First-principles data

* ZB GaN containing 12.5% beryllium and 12.5% tin (cation basis), unstressed, disorder represented by a single Ga36Be6Sn6N48 quasirandom cell: DFT-PBEsol (remark: not checked against measurements) relative energy (wurtzite phase = 0) -15.6 meV per formula unit
* alpha-quartz SiO2, Hf–F defect pair (Hf_Si–F_i), spin state with total moment 1 μB for defect charge 0 and 0 μB for defect charge -1, metastable form of the defect at charge 0: DFT (r2SCAN) ΔQ (0/-1) 3.56 amu^½ Å, ΔR_max between charge states 0 and -1 0.38 Å
* luzonite Ga3AlAs4 (P-43m), Pt on Al's site, an ordered alloy, in the growth that favours it most, with chemical potentials relative to the elements of -1.24 eV for Pt and -0.98 eV for Al: r²SCAN with HSE06 band edges (remark: not checked against measurements) E_f(q = +2, EF = E_VBM) 2.10 eV, E_f(q = +1, EF = E_VBM) 2.19 eV, E_f(q = -2, EF = E_VBM) 4.78 eV, E_f(q = -3, EF = E_VBM) 6.56 eV
* HfZrO4 (Pc), Si on Hf's site next to Sr on Hf's site, polar orthorhombic phase, Hf and Zr in alternate (001) planes, charge -1, spin 1/2, about C1 symmetry, nucleus: Zr with 7 O at 2.05 to 2.27 Å, 2.27 Å from the atom with the most spin: DD-PBE0 on HSE06 geometries (remark: this charge is never the stable one) ⁹¹Zr nuclear quadrupole coupling constant (NQCC) -44.4 MHz, N↑ − N↓ in the atom's Voronoi cell -0.011 electrons